We ran DFT (r2SCAN) on HoHO (F-43m) (at 300 K) and found that its median free path (heat carriers) is 110 nm, its median speed (heat carriers) is 3.0 km/s and its median lifetime (heat carriers) is 29 ps.
We ran r²SCAN+rVV10 on SnS (tin(II) sulfide) (P2<sub>1</sub>2<sub>1</sub>2<sub>1</sub>) and found that its vibrational free energy (50 K) is 27 meV/atom, its vibrational free energy (100 K) is 21 meV/atom, its vibrational free energy (200 K) is -3 meV/atom, its vibrational free energy (298 K) is -38 meV/atom, its vibrational free energy (600 K) is -187 meV/atom and its vibrational free energy (1000 K) is -446 meV/atom.